compound & symmetry & system & functional & remark & result \\
\hline
Mg3STe2 & P3m1 & - & GGA-PBEsol & - & V/N 29 A^3/atom \\
Cs3FeSe4 & I4/mmm, No. 139 & - & HSE & not the ground state & magnetic moment per atom 0.6 μB per atom \\
BaTa2S6 & C2/m, No. 12 & +2% equibiaxial strain in (100) & HSE & - & calculated band-gap energy 2.0 eV \\
ordered In0.5Ga0.5Te0.5S2.5 & P1, No. 1 & - & r²SCAN & doubtful: it includes the strain energy of another functional's geometry & ΔH_f -0.4 eV per atom \\
TiPtIn & P-62m, No. 189 & - & v2-sregTM & - & magnetic moment per atom 0.1 μB per atom \\
CrCoNi6 & I4/mmm, No. 139 & - & PET-OMat-S (machine-learned potential) & - & G_VRH 93.24 GPa; E_Hill 238.8 GPa; ω_max(Γ) of the simulation cell 275.7 cm^-1; VRH Poisson's ratio 0.281; isotropic aggregate V_P 5.902 km/s; S-wave velocity of the polycrystalline material 3.258 km/s \\
MnPtNiGa & F-43m & at 4 GPa & DFT-LDA & - & calculated band-gap energy 0.0 eV \\
Ni3Pt5Si4 & C2, No. 5 & - & GGA-PBEsol & - & ΔH_f -0.6 eV per atom \\
In2B2P3Sb & R3m, No. 160 & - & PET-MAD-S 1.6 (machine-learned potential) & without LO-TO splitting & highest-frequency Γ mode without LO–TO splitting 739 cm^-1 \\
beta-cristobalite silicon dioxide & I-42d, No. 122 & shear strain of +4.5% between the [100] and [001] directions & non-SCC DFTB (tight binding) & - & strain energy 2.346 meV per atom; shear stress 1.245 GPa \\
cesium hydride (CsH) & Pm-3m, No. 221 & +2% equibiaxial strain in (111) & GGA-PBEsol & - & static k value 15 \\
TiPt2Se5Te & Cm & - & r2SCANh & - & calculated band-gap energy 0.7 eV \\
Pd2Ni & I4/mmm, No. 139 & spin-polarized, FM & WC & - & N(E) within ~0.4 eV of E_F 1.419 states/eV per atom; spin polarization near E_F -54.96 %; largest atomic spin magnetic moment 0.884 μ_B \\
Hf2Ag2ZnF14 & C2/m, No. 12 & at 5 GPa & GGA-PBEsol & - & CBM effective mass 1.50 m_0 \\
HgSnZn2Te4 & C2/m, No. 12 & - & MS-PBEl & - & N(E) within ~0.2 eV of E_F 0.250 states/eV per atom \\
NiCr2TiO6 & R3, No. 146 & - & HSE & - & CBM effective mass 1.89 m_0 \\
Co5NiCu4 & P3m1, No. 156 & - & HSE & - & calculated band-gap energy 0.0 eV \\
Mg3La3Pt2Pd & P-62m, No. 189 & (0001) biaxial strain, ε_∥ = +1%, ε_⊥ = 0 & r²SCAN & - & N(E) within ~0.2 eV of E_F 0.733 states/eV per atom; strain energy 2.159 meV per atom; average in-plane stress (tensile positive) 1.394 GPa \\
hexagonal uranium(V,VI) oxide & - & initially P-62m & optB86b-vdW+U & - & magnetic moment per atom 0.2 μB per atom \\
Bi2WO6 & Aea2 & -1% biaxial strain in the (100) plane & r²SCAN & - & reciprocal of the direction-averaged inverse hole effective mass 4.389 m_0; strain energy 1.191 meV per atom; average in-plane stress (tensile positive) -1.372 GPa \\
Ni4Cu5Al3 & P3m1 & - & GGA-PBEsol & - & V/N 11 A^3/atom \\
ZrTeHI & R3m, No. 160 & - & rVV10 & - & single-crystal elastic constant C13 11.72 GPa; single-crystal elastic constant C33 45.47 GPa; single-crystal elastic constant C44 9.96 GPa; VRH Poisson's ratio 0.259 \\
Ti2VPtN & P4/mmm & -1.5% biaxial strain in the (110) plane & vdW-DF-C09 & - & N(E) within ~0.2 eV of E_F 0.649 states/eV per atom; strain energy 8.346 meV per atom; average in-plane stress (tensile positive) -7.181 GPa \\
Ti5Co4Al & P4/mmm, No. 123 & - & r²SCAN & doubtful: it relaxed to a cell whose proportions differ from the given one's by over 8% & N(E) within ~0.2 eV of E_F 0.538 states/eV per atom; spin polarization near E_F 62.00 %; largest atomic spin magnetic moment 1.464 μ_B \\